Calculated properties

Zn at the Cu position (Zn_Cu) in Hf4PdCu in No. 65 (1/6 substitution) was studied in r2SCAN+rVV10, where its density of states within about 0.4 eV of the Fermi energy equals 0.582 states/eV per atom.
Within PBEsol, Zr at the Au position (Zr_Au) in L12 AuCu3 (1/8 substitution) is found to have a density of states within about 0.4 eV of the Fermi energy of 0.350 states/eV per atom.